We ran mBEEF on I on the S site (site 1 of 2) in ordered GeS$_{0.25}$Se$_{0.75}$ [Pm, No. 6] (on 1 of 4 sublattice sites) (remark: doubtful: it includes the strain energy of another functional's geometry) and found that its substitution energy is 1.39 eV.
We ran N12-SX on PdRh [P3m1, No. 156] and found that its near-Fermi-level density of states (DOS, window half-width ≈ 0.2 eV) is 0.991 states/eV per atom and its Fermi-surface average of v$_F$ is 4.816 10⁵ m/s.
We ran HSE06 on P substituting for S in Na2HSI [P21/m] (1 in 8) (remark: doubtful: differences from other cells or methods may come from unequal k-meshes, smearings or other settings) and found that its maximum spin magnetic moment on a single atom is 0.112 Bohr magnetons.
We ran vdW-DF2 on neutral B in an interstitial position in Zn$_5$Au$_2$Ir [C2/m, No. 12] (32-atom simulation cell, with respect to the elemental phases) (remark: doubtful: it includes the strain energy of another functional's geometry) and found that its formation energy is 2.70 eV.